Relaxed structures from a DFT study of interstitial C near the interface of Al2O3 on 4H-SiC(0001)

They can include metastable forms and reference structures, such as a clean host or a free molecule. Learned potentials proposed many of the starting structures, and made any amorphous part.

A periodic cell (Al50C76H4O81Si75), relaxed in HSE06:
286
Lattice="11.0974 0 0 -0.4268 11.0892 0 0.2194 0.2714 24.2736" pbc="T T T"
C 8.236 0.741 0.123
C 2.34 2.284 0.175
C 10.367 3.056 0.207
C 7.345 3.694 0.243
C 4.346 4.434 0.2
C 6.529 6.626 0.249
C 0.469 8.151 0.211
C 0.171 0.052 0.257
C 5.235 1.45 0.282
C 3.469 7.426 0.325
C 8.722 8.874 0.265
C 5.632 9.56 0.277
C 2.667 10.256 0.29
C 1.329 5.193 0.395
C 9.495 5.93 0.445
Si 6.531 0.21 0.823
Si 3.522 0.92 0.829
Si 0.568 1.843 0.779
Si 8.649 2.478 0.793
Si 5.633 3.213 0.844
Si 4.788 6.152 0.813
Si 6.941 8.356 0.843
Si 9.065 10.64 0.846
Si 2.695 3.988 0.949
Si 7.761 5.402 0.92
Si 1.745 6.955 0.913
Si 0.983 9.821 0.897
Si 9.952 7.654 1.004
Si 3.957 9.122 0.995
Si 10.75 4.699 1.081
C 6.506 0.259 2.736
C 3.504 1.001 2.741
C 0.546 1.766 2.707
C 8.636 2.482 2.724
C 4.774 6.188 2.741
C 9.068 10.631 2.743
C 5.631 3.223 2.751
C 2.65 3.975 2.813
C 7.76 5.431 2.806
C 1.775 6.929 2.81
C 6.947 8.393 2.754
C 3.939 9.136 2.85
C 0.93 9.879 2.786
C 10.746 4.702 2.903
C 9.91 7.666 2.858
Si 1.801 0.519 3.381
Si 9.917 1.271 3.366
Si 6.923 1.989 3.366
Si 3.935 2.725 3.396
Si 0.95 3.468 3.439
Si 9.023 4.195 3.44
Si 6.044 4.95 3.4
Si 3.077 5.711 3.417
Si 8.193 7.162 3.431
Si 5.227 7.901 3.408
Si 2.217 8.652 3.438
Si 10.329 9.402 3.428
Si 7.352 10.127 3.383
Si 4.367 10.873 3.403
Si 0.088 6.441 3.481
C 1.783 0.529 5.285
C 9.901 1.275 5.277
C 6.907 2.003 5.276
C 3.921 2.743 5.296
C 0.935 3.478 5.322
C 9.027 4.217 5.326
C 6.042 4.966 5.299
C 3.066 5.71 5.314
C 8.182 7.18 5.322
C 5.207 7.917 5.308
C 2.208 8.661 5.327
C 10.318 9.41 5.315
C 7.337 10.137 5.286
C 4.347 10.884 5.298
C 0.078 6.445 5.354
Si 6.479 0.281 5.912
Si 3.488 1.023 5.917
Si 0.505 1.755 5.926
Si 8.604 2.494 5.923
Si 5.629 3.24 5.913
Si 2.643 3.98 5.929
Si 10.741 4.713 5.945
Si 7.748 5.457 5.935
Si 4.772 6.2 5.939
Si 9.888 7.685 5.944
Si 6.904 8.418 5.938
Si 3.922 9.157 5.932
Si 0.929 9.897 5.933
Si 9.037 10.643 5.919
Si 1.786 6.938 5.957
C 6.46 0.286 7.803
C 3.475 1.034 7.806
C 0.494 1.764 7.815
C 8.586 2.506 7.816
C 5.621 3.257 7.806
C 2.628 3.991 7.82
C 10.732 4.724 7.829
C 7.749 5.474 7.818
C 4.761 6.214 7.83
C 1.777 6.941 7.844
C 9.881 7.698 7.821
C 6.888 8.431 7.828
C 3.906 9.169 7.832
C 0.922 9.897 7.822
C 9.023 10.651 7.808
Si 8.153 0.779 8.439
Si 5.186 1.532 8.421
Si 2.201 2.268 8.441
Si 10.296 2.993 8.434
Si 4.337 4.486 8.442
Si 10.736 11.125 8.44
Si 7.32 3.765 8.458
Si 1.341 5.216 8.463
Si 9.452 5.978 8.453
Si 6.472 6.701 8.466
Si 3.48 7.447 8.472
Si 0.488 8.172 8.464
Si 8.593 8.927 8.451
Si 5.609 9.662 8.476
Si 2.621 10.406 8.457
C 8.123 0.782 10.334
C 5.171 1.556 10.293
C 10.272 2.99 10.316
C 4.323 4.493 10.338
C 9.456 6.005 10.328
C 8.578 8.943 10.33
C 10.729 11.12 10.328
C 2.192 2.286 10.35
C 7.315 3.795 10.381
C 1.323 5.212 10.371
C 6.469 6.706 10.353
C 3.462 7.457 10.377
C 0.485 8.169 10.366
C 5.589 9.672 10.396
C 2.607 10.429 10.363
Si 3.479 1.074 10.949
Si 0.472 1.768 10.901
Si 8.556 2.502 10.889
Si 5.605 3.27 10.929
Si 2.616 4.01 10.943
Si 9.001 10.661 10.922
Si 6.407 0.323 10.986
Si 10.682 4.728 10.954
Si 7.785 5.542 11.038
Si 4.764 6.222 10.953
Si 1.756 6.926 10.976
Si 9.856 7.728 10.979
Si 6.878 8.428 11.003
Si 3.877 9.189 10.989
Si 0.907 9.89 10.967
H 0.484 1.737 12.382
H 4.735 6.183 12.445
O 8.427 2.424 12.548
O 10.54 4.661 12.537
O 6.189 0.474 12.628
O 3.593 1.183 12.621
O 5.557 3.196 12.604
O 2.734 4.045 12.623
O 1.832 6.886 12.644
O 9.736 7.911 12.635
O 6.909 8.292 12.598
O 3.74 9.329 12.64
O 0.88 9.709 12.623
O 9.075 10.752 12.558
O 8 5.693 12.679
Al 4.242 10.938 13.523
Al 3.944 2.933 13.564
Al 9.245 4.175 13.639
Al 8.093 7.456 13.582
Al 6.86 2.294 13.679
Al 2.019 8.557 13.685
Al 10.151 9.446 13.725
Al 9.535 1.089 13.752
Al 2.506 5.504 13.908
O 10.241 2.69 14.184
O 10.458 11.154 14.434
O 7.627 3.762 14.526
O 7.937 1.044 14.613
O 4.983 1.905 14.649
O 2.699 10.242 14.626
O 3.813 4.43 14.733
O 2.878 7.192 14.718
O 8.691 8.898 14.651
O 0.465 8.742 14.809
Al 1.085 11.146 14.841
O 1.945 1.786 14.867
O 1.15 4.704 14.932
Al 0.641 2.934 15.04
O 9.572 5.355 15.03
O 5.204 10.445 15.086
O 7.462 6.886 15.237
Al 7.659 5.162 15.627
Al 7.059 0.176 15.822
Al -0.022 5.69 15.843
Al 3.886 9.721 16.063
Al 8.075 8.402 16.252
Al 4.682 1.582 16.354
Al 4.295 4.54 16.426
Al 2.943 7.323 16.464
O 6.065 4.463 16.597
O 0.574 10.686 16.614
O 10.974 2.522 16.668
O 1.036 6.941 16.715
Al 0.4 8.726 16.662
O 4.58 8.146 16.843
O 6.364 1.541 16.856
O 2.342 9.002 16.894
O 7.333 10.094 16.954
O 3.578 11.204 17.026
O 9.684 8.443 17.113
O 3.218 5.743 17.228
O 3.957 2.945 17.255
O 8.409 4.835 17.288
Al 0.282 1.018 17.448
O 10.953 5.05 17.5
Al 6.947 3.145 17.553
Al 9.895 3.634 17.666
O 7.219 7.468 17.779
Al 2.051 10.651 17.799
O 8.558 2.458 17.884
O 1.883 1.268 18.076
Al 1.473 5.719 18.14
Al 5.533 7.832 18.332
Al 8.372 6.248 18.372
Al 2.811 2.635 18.546
O 0.482 8.982 18.643
O 1.842 4.08 18.689
Al 7.054 10.349 18.741
O 10.424 0.428 18.839
Al 9.853 8.663 18.933
O 5.531 9.532 19.07
O 6.238 3.42 19.233
O 9.688 6.956 19.324
Al 9.093 1.649 19.408
O 10.386 2.989 19.352
O 2.458 10.264 19.444
O 7.415 0.875 19.525
O 5.348 6.419 19.567
O 8.279 9.387 19.558
O 1.568 6.662 19.704
O 7.999 5.361 19.834
Al 1.809 8.553 19.848
Al 0.869 3.355 19.962
Al 4.115 10.159 20.05
Al 6.324 5.011 20.055
O 3.59 8.274 20.053
O 4.698 0.955 20.246
O 2.312 2.373 20.28
Al 6.112 2.032 20.397
Al 10.443 11.1 20.55
Al 9.329 6.179 20.933
O 10.21 9.385 20.923
Al 4.336 7.056 21.009
O 9.541 1.027 21.125
O 0.602 4.408 21.242
Al 3.488 1.819 21.437
O 4.773 3.099 21.445
Al 8.455 9.124 21.417
Al 1.462 5.985 21.452
O 3.351 5.668 21.603
O 8.197 7.364 21.65
O 1.523 8.886 21.657
O 7.322 2.319 21.782
O 10.886 6.819 21.753
O 4.23 10.154 21.849
O 6.421 5.129 21.878
O 5.676 7.87 21.886
C 1.106 0.423 22.017
O 7.179 10.299 21.961
O 9.199 4.69 22.063
O 2.357 0.486 22.163
Al 8.276 0.87 22.385
Al -0.044 8.455 22.501
Al 7.639 3.927 22.565
Al 4.052 4.275 22.594
Al 6.832 6.764 22.586
Al 5.675 9.528 22.624
Al 10.815 4.353 22.79
Al 2.794 9.578 22.775
O 0.292 0.316 23.023
O 2.881 2.839 23.016
O 9.346 9.104 23.121
O 3.489 7.977 23.188
O 1.223 5.345 23.263
H 5.472 1.742 23.459
H 9.74 6.281 23.632

A periodic cell (Al50C76H4O81Si75, charge -1, net moment 1 μB), relaxed in HSE06:
286
Lattice="11.0974 0 0 -0.4268 11.0892 0 0.2194 0.2714 24.2736" pbc="T T T"
C 8.209 0.739 0.148
C 2.334 2.297 0.167
C 10.363 3.072 0.191
C 7.342 3.702 0.247
C 4.341 4.452 0.214
C 6.514 6.643 0.24
C 0.485 8.171 0.173
C 5.227 1.465 0.299
C 8.713 8.889 0.258
C 5.606 9.571 0.288
C 2.649 10.287 0.275
C 1.325 5.213 0.392
C 9.487 5.946 0.438
C 3.486 7.455 0.388
C 0.108 0.065 0.455
Si 0.547 1.835 0.75
Si 6.51 0.216 0.835
Si 3.508 0.935 0.824
Si 8.648 2.485 0.788
Si 5.629 3.226 0.848
Si 4.787 6.164 0.838
Si 6.927 8.374 0.835
Si 2.684 3.998 0.943
Si 7.754 5.417 0.911
Si 1.746 6.972 0.91
Si 0.953 9.865 0.883
Si 9.048 10.649 0.862
Si 9.953 7.672 0.976
Si 3.933 9.162 1.021
Si 10.741 4.708 1.063
C 3.494 1.017 2.747
C 0.54 1.788 2.717
C 8.632 2.492 2.726
C 6.492 0.27 2.752
C 5.627 3.236 2.759
C 2.643 3.99 2.814
C 7.754 5.444 2.804
C 4.774 6.197 2.761
C 1.773 6.944 2.81
C 9.91 7.68 2.842
C 6.938 8.406 2.755
C 0.929 9.882 2.797
C 9.042 10.635 2.772
C 10.74 4.716 2.895
C 3.929 9.161 2.875
Si 1.789 0.532 3.377
Si 9.913 1.28 3.365
Si 6.918 2 3.366
Si 3.926 2.739 3.395
Si 0.942 3.482 3.436
Si 9.02 4.207 3.432
Si 6.041 4.961 3.406
Si 3.072 5.722 3.416
Si 8.189 7.176 3.421
Si 5.219 7.918 3.411
Si 2.21 8.667 3.446
Si 10.323 9.415 3.425
Si 7.337 10.137 3.396
Si 4.355 10.894 3.416
Si 0.083 6.454 3.47
C 1.775 0.54 5.289
C 9.893 1.287 5.283
C 6.901 2.015 5.282
C 3.913 2.756 5.301
C 0.927 3.492 5.325
C 9.021 4.229 5.324
C 6.037 4.977 5.307
C 3.058 5.723 5.318
C 8.177 7.193 5.32
C 5.2 7.93 5.315
C 2.201 8.671 5.338
C 10.31 9.42 5.319
C 7.324 10.147 5.3
C 4.338 10.9 5.313
C 0.071 6.458 5.35
Si 6.471 0.293 5.919
Si 3.478 1.036 5.92
Si 0.498 1.767 5.923
Si 8.597 2.506 5.922
Si 5.622 3.251 5.915
Si 2.634 3.993 5.929
Si 10.734 4.726 5.94
Si 7.743 5.469 5.934
Si 4.765 6.213 5.94
Si 9.882 7.697 5.942
Si 6.897 8.428 5.942
Si 3.915 9.17 5.937
Si 0.921 9.909 5.934
Si 9.029 10.653 5.919
Si 1.779 6.949 5.958
C 6.453 0.298 7.811
C 3.466 1.044 7.81
C 0.485 1.775 7.815
C 8.578 2.517 7.819
C 5.613 3.268 7.809
C 2.62 4.003 7.822
C 10.723 4.736 7.828
C 7.742 5.486 7.82
C 4.753 6.225 7.834
C 1.769 6.952 7.848
C 9.873 7.708 7.823
C 6.881 8.44 7.835
C 3.9 9.18 7.839
C 0.914 9.908 7.826
C 9.016 10.661 7.812
Si 8.148 0.789 8.442
Si 5.177 1.542 8.423
Si 2.192 2.278 8.439
Si 10.289 3.004 8.431
Si 4.328 4.497 8.444
Si 10.729 11.136 8.441
Si 7.312 3.776 8.458
Si 1.331 5.227 8.463
Si 9.445 5.988 8.454
Si 6.465 6.711 8.468
Si 3.473 7.459 8.476
Si 0.48 8.183 8.464
Si 8.587 8.937 8.454
Si 5.602 9.672 8.483
Si 2.614 10.416 8.459
C 8.118 0.791 10.339
C 5.163 1.564 10.295
C 2.183 2.295 10.346
C 10.265 3 10.311
C 4.313 4.502 10.34
C 9.448 6.014 10.33
C 8.573 8.952 10.335
C 10.724 11.129 10.331
C 7.307 3.804 10.383
C 1.312 5.222 10.37
C 6.46 6.717 10.355
C 3.455 7.47 10.385
C 0.478 8.178 10.366
C 5.583 9.683 10.406
C 2.6 10.437 10.365
Si 3.469 1.082 10.944
Si 0.464 1.779 10.9
Si 8.552 2.513 10.887
Si 5.594 3.278 10.931
Si 2.603 4.018 10.938
Si 8.998 10.67 10.929
Si 6.401 0.335 10.989
Si 10.672 4.735 10.953
Si 7.775 5.551 11.038
Si 4.756 6.231 10.956
Si 1.747 6.935 10.977
Si 9.851 7.736 10.984
Si 6.873 8.437 11.01
Si 3.871 9.203 11.003
Si 0.901 9.897 10.97
H 0.472 1.753 12.382
H 4.729 6.19 12.447
O 8.433 2.436 12.546
O 10.524 4.657 12.535
O 6.19 0.496 12.633
O 3.575 1.194 12.612
O 5.543 3.196 12.604
O 2.705 4.043 12.614
O 1.821 6.892 12.646
O 9.738 7.914 12.639
O 6.912 8.301 12.605
O 0.88 9.707 12.623
O 9.082 10.759 12.566
O 7.984 5.702 12.676
O 3.735 9.353 12.654
Al 3.917 2.925 13.556
Al 9.227 4.166 13.636
Al 8.091 7.457 13.593
Al 4.238 10.985 13.557
Al 6.858 2.278 13.662
Al 2.029 8.574 13.693
Al 10.159 9.449 13.738
Al 9.548 1.09 13.766
Al 2.483 5.509 13.904
O 10.234 2.695 14.207
O 10.467 11.155 14.449
O 7.609 3.753 14.511
O 7.945 1.036 14.603
O 4.958 1.855 14.617
O 2.708 10.264 14.646
O 3.803 4.436 14.691
O 2.871 7.194 14.716
O 8.702 8.889 14.661
O 0.479 8.771 14.823
O 1.948 1.801 14.864
O 1.123 4.708 14.935
Al 1.089 11.159 14.883
O 9.527 5.377 14.998
Al 0.635 2.934 15.066
O 5.213 10.461 15.121
O 7.439 6.894 15.24
Al 7.623 5.162 15.612
Al 7.091 0.181 15.839
Al 11.024 5.703 15.817
Al 3.892 9.713 16.086
Al 4.722 1.558 16.341
Al 8.071 8.398 16.27
Al 4.297 4.547 16.374
Al 2.931 7.301 16.47
O 6.047 4.465 16.55
O 11.004 2.501 16.695
O 1.025 6.922 16.687
Al 0.414 8.718 16.675
O 0.612 10.726 16.656
O 6.403 1.57 16.833
O 4.573 8.129 16.83
O 2.343 8.994 16.905
O 7.379 10.098 16.956
O 3.954 2.943 17.138
O 9.697 8.448 17.113
O 3.585 11.205 17.059
O 3.194 5.699 17.204
O 8.329 4.786 17.284
Al 0.309 1.028 17.535
Al 7.016 3.193 17.534
O 10.826 5.101 17.468
Al 9.952 3.595 17.745
O 7.2 7.48 17.796
O 8.599 2.446 17.922
Al 2.067 10.646 17.854
Al 1.403 5.635 18.099
O 1.899 1.258 18.243
Al 2.83 2.727 18.428
Al 8.341 6.226 18.365
Al 5.459 7.823 18.375
O 1.612 3.949 18.516
O 0.517 8.937 18.634
Al 7.126 10.319 18.749
O 10.4 0.361 18.846
Al 9.883 8.631 18.932
O 5.584 9.551 19.05
O 6.278 3.376 19.214
O 9.664 6.939 19.312
Al 9.13 1.617 19.448
O 10.442 2.909 19.41
O 7.48 0.84 19.524
O 5.402 6.301 19.519
O 2.498 10.182 19.482
O 1.579 6.568 19.619
O 8.345 9.377 19.602
O 8.029 5.307 19.826
O 3.719 8.132 19.76
Al 1.899 8.407 19.754
Al 4.183 10.178 20.017
Al 1.005 3.146 20.059
Al 6.363 4.933 20.077
O 4.842 0.923 20.25
O 2.818 2.823 20.162
Al 6.238 1.994 20.383
Al 10.435 11.077 20.569
O 0.998 1.262 20.947
Al 9.309 6.142 20.924
Al 4.374 6.973 20.881
O 10.315 9.366 20.963
O 9.516 0.875 21.199
O 0.704 4.365 21.223
Al 3.674 1.887 21.35
Al 1.477 6.044 21.428
Al 8.464 9.126 21.456
C 2.047 0.728 21.564
O 4.978 3.088 21.575
O 3.391 5.677 21.604
O 1.686 8.338 21.595
O 10.829 6.743 21.738
O 8.209 7.359 21.66
O 7.421 2.288 21.769
O 5.663 7.809 21.796
O 4.135 10.053 21.784
O 6.485 5.121 21.883
O 9.227 4.646 22.049
O 7.103 10.225 21.993
O 1.342 10.736 22.117
Al 8.238 0.786 22.43
Al -0.008 8.392 22.443
Al 7.675 3.898 22.57
Al 4.079 4.274 22.599
Al 6.827 6.758 22.57
Al 5.542 9.42 22.648
Al 10.867 4.344 22.739
Al 2.696 9.514 22.756
O 2.897 2.844 23.006
O 9.361 9.152 23.116
O 1.232 5.381 23.256
O 3.69 8.102 23.275
H 5.468 1.759 23.477
H 9.731 6.269 23.623

A periodic cell (Al50C76H4O81Si75, charge -1, net moment 1 μB), relaxed in HSE06:
286
Lattice="11.0974 0 0 -0.4268 11.0892 0 0.2194 0.2714 24.2736" pbc="T T T"
C 8.212 0.733 0.139
C 2.347 2.289 0.16
C 10.355 3.052 0.198
C 7.34 3.693 0.245
C 4.345 4.448 0.214
C 0.455 8.153 0.207
C 5.226 1.454 0.297
C 6.521 6.631 0.258
C 3.45 7.444 0.316
C 8.707 8.885 0.266
C 5.609 9.562 0.29
C 2.629 10.287 0.258
C 0.108 0.048 0.437
C 1.321 5.182 0.377
C 9.481 5.935 0.446
Si 0.551 1.82 0.733
Si 6.514 0.21 0.831
Si 3.507 0.931 0.827
Si 8.644 2.473 0.789
Si 5.629 3.218 0.846
Si 4.775 6.166 0.81
Si 6.928 8.363 0.843
Si 2.687 3.989 0.943
Si 7.754 5.403 0.92
Si 1.727 6.954 0.891
Si 0.94 9.841 0.88
Si 9.046 10.642 0.863
Si 9.937 7.659 0.993
Si 3.921 9.14 0.981
Si 10.735 4.694 1.056
C 6.491 0.26 2.747
C 3.491 1.003 2.744
C 0.54 1.775 2.708
C 8.627 2.482 2.726
C 4.762 6.195 2.742
C 5.623 3.226 2.756
C 2.642 3.977 2.812
C 7.75 5.432 2.809
C 1.764 6.926 2.798
C 6.935 8.397 2.758
C 3.918 9.145 2.843
C 0.924 9.872 2.794
C 9.04 10.628 2.771
C 10.737 4.703 2.89
C 9.898 7.669 2.854
Si 1.786 0.52 3.374
Si 9.912 1.271 3.362
Si 6.915 1.991 3.366
Si 3.924 2.727 3.393
Si 0.94 3.47 3.431
Si 9.017 4.195 3.433
Si 6.033 4.955 3.397
Si 3.065 5.713 3.409
Si 8.182 7.165 3.428
Si 5.211 7.909 3.4
Si 2.203 8.651 3.433
Si 10.318 9.405 3.426
Si 7.335 10.129 3.395
Si 4.351 10.877 3.403
Si 0.076 6.441 3.468
C 1.772 0.531 5.286
C 9.891 1.278 5.28
C 6.897 2.005 5.28
C 3.91 2.745 5.297
C 0.925 3.482 5.321
C 9.018 4.219 5.324
C 6.031 4.969 5.3
C 3.055 5.712 5.312
C 0.067 6.447 5.348
C 8.171 7.183 5.323
C 5.194 7.921 5.306
C 2.198 8.659 5.328
C 10.308 9.411 5.318
C 7.322 10.138 5.298
C 4.335 10.886 5.302
Si 6.467 0.283 5.915
Si 3.476 1.025 5.915
Si 0.496 1.758 5.922
Si 8.595 2.496 5.921
Si 5.618 3.243 5.912
Si 2.632 3.983 5.925
Si 10.732 4.715 5.939
Si 7.738 5.459 5.932
Si 4.76 6.204 5.935
Si 9.878 7.687 5.94
Si 6.892 8.42 5.938
Si 3.91 9.159 5.931
Si 0.919 9.898 5.93
Si 9.027 10.645 5.918
Si 1.775 6.938 5.953
C 6.449 0.289 7.807
C 3.465 1.036 7.807
C 0.484 1.767 7.814
C 8.576 2.508 7.817
C 5.611 3.26 7.806
C 2.618 3.994 7.819
C 10.722 4.727 7.828
C 7.739 5.476 7.818
C 4.751 6.217 7.83
C 1.767 6.943 7.843
C 9.871 7.699 7.821
C 6.878 8.432 7.831
C 3.897 9.171 7.834
C 0.913 9.899 7.822
C 9.014 10.653 7.809
Si 8.145 0.781 8.44
Si 5.175 1.534 8.421
Si 2.192 2.27 8.439
Si 10.287 2.995 8.432
Si 4.326 4.489 8.441
Si 10.727 11.128 8.439
Si 7.31 3.767 8.458
Si 1.331 5.218 8.462
Si 9.443 5.98 8.451
Si 6.463 6.703 8.466
Si 3.47 7.45 8.472
Si 0.479 8.174 8.462
Si 8.585 8.929 8.451
Si 5.599 9.663 8.478
Si 2.612 10.408 8.457
C 8.116 0.784 10.337
C 5.162 1.558 10.293
C 2.183 2.288 10.348
C 10.263 2.993 10.314
C 4.312 4.496 10.337
C 9.447 6.007 10.327
C 8.572 8.946 10.332
C 10.722 11.122 10.329
C 7.305 3.797 10.382
C 1.313 5.216 10.371
C 6.46 6.709 10.354
C 3.454 7.46 10.379
C 0.478 8.169 10.364
C 5.581 9.674 10.399
C 2.599 10.43 10.364
Si 3.47 1.076 10.948
Si 0.463 1.771 10.9
Si 8.548 2.505 10.89
Si 5.593 3.272 10.932
Si 2.604 4.012 10.943
Si 8.995 10.664 10.927
Si 6.399 0.326 10.987
Si 10.673 4.73 10.953
Si 7.776 5.545 11.038
Si 4.755 6.224 10.953
Si 1.748 6.929 10.979
Si 9.849 7.73 10.98
Si 6.872 8.431 11.006
Si 3.869 9.192 10.995
Si 0.899 9.889 10.967
H 0.473 1.744 12.381
H 4.728 6.186 12.444
O 8.425 2.426 12.548
O 10.529 4.663 12.536
O 6.184 0.476 12.628
O 3.582 1.184 12.617
O 5.541 3.197 12.603
O 2.709 4.045 12.619
O 1.828 6.891 12.649
O 9.737 7.913 12.635
O 6.911 8.298 12.601
O 3.736 9.336 12.647
O 0.873 9.699 12.621
O 9.078 10.758 12.563
O 7.992 5.7 12.676
Al 4.239 10.953 13.538
Al 3.912 2.928 13.57
Al 9.235 4.185 13.645
Al 8.097 7.463 13.588
Al 6.85 2.295 13.68
Al 2.019 8.571 13.701
Al 10.17 9.453 13.733
Al 9.542 1.098 13.757
Al 2.489 5.519 13.914
O 10.236 2.703 14.198
O 10.48 11.169 14.429
O 7.617 3.767 14.516
O 7.941 1.042 14.607
O 4.985 1.896 14.63
O 2.7 10.266 14.627
O 3.803 4.448 14.708
O 2.868 7.202 14.732
O 8.71 8.897 14.657
O 1.967 1.835 14.834
O 0.471 8.754 14.825
O 1.129 4.729 14.942
Al 1.101 11.193 14.864
Al 0.64 2.956 15.049
O 9.546 5.381 15.02
O 5.21 10.453 15.103
O 7.449 6.898 15.232
Al 7.629 5.168 15.624
Al 7.077 0.183 15.833
Al -0.055 5.715 15.849
Al 3.889 9.728 16.081
Al 4.72 1.602 16.348
Al 8.092 8.398 16.262
Al 4.293 4.565 16.397
Al 2.933 7.318 16.487
O 6.051 4.477 16.567
O 0.615 10.751 16.628
O 11.017 2.524 16.677
O 1.031 6.944 16.733
Al 0.419 8.744 16.68
O 6.399 1.573 16.842
O 4.579 8.141 16.857
O 2.345 9.017 16.89
O 7.354 10.087 16.948
O 3.574 11.24 17.012
O 9.707 8.444 17.118
O 3.941 2.965 17.173
O 3.206 5.729 17.232
O 8.35 4.776 17.289
Al 0.295 1.043 17.521
Al 7.02 3.194 17.549
O 10.85 5.105 17.501
Al 9.954 3.595 17.734
O 7.25 7.443 17.778
Al 2.071 10.689 17.823
O 8.603 2.438 17.914
O 1.872 1.284 18.231
Al 1.407 5.7 18.17
Al 5.556 7.814 18.338
Al 8.403 6.207 18.373
Al 2.812 2.736 18.47
O 1.674 4.031 18.623
O 0.499 9.013 18.654
Al 7.095 10.332 18.742
O 10.394 0.342 18.817
Al 9.872 8.631 18.946
O 5.572 9.516 19.056
O 6.278 3.415 19.223
O 9.717 6.928 19.324
Al 9.139 1.599 19.44
O 10.463 2.889 19.368
O 2.544 10.237 19.415
O 7.459 0.851 19.514
O 5.392 6.394 19.565
O 8.291 9.348 19.565
O 1.591 6.683 19.691
O 8.046 5.33 19.843
Al 1.858 8.555 19.837
O 3.639 8.25 20.037
Al 0.97 3.196 20.113
Al 6.367 4.99 20.072
Al 4.183 10.16 20.052
O 2.744 2.685 20.206
O 4.831 0.928 20.279
Al 6.213 2.021 20.393
Al 10.432 10.965 20.519
O 10.21 9.279 20.924
Al 9.384 6.155 20.951
Al 4.369 7.032 20.995
O 9.528 0.835 21.141
O 0.581 4.498 21.141
Al 3.658 1.857 21.425
Al 1.475 5.998 21.437
Al 8.449 9.101 21.429
C 1.245 0.767 21.461
O 0.824 1.958 21.556
O 4.97 3.087 21.554
O 3.387 5.662 21.608
O 1.533 8.882 21.632
O 8.235 7.338 21.675
O 2.437 0.483 21.836
O 7.443 2.301 21.759
O 10.914 6.829 21.776
O 4.25 10.132 21.842
O 6.478 5.13 21.887
O 5.692 7.835 21.895
O 7.152 10.248 21.979
O 9.244 4.663 22.074
Al 8.286 0.807 22.405
Al -0.029 8.463 22.496
Al 7.682 3.908 22.565
Al 4.108 4.271 22.602
Al 6.861 6.749 22.599
Al 5.653 9.485 22.645
Al 10.881 4.25 22.727
Al 2.768 9.641 22.722
O 2.979 2.827 23.022
O 9.355 9.165 23.123
O 1.252 5.28 23.239
O 3.495 8.035 23.188
H 5.473 1.747 23.475
H 9.741 6.258 23.632
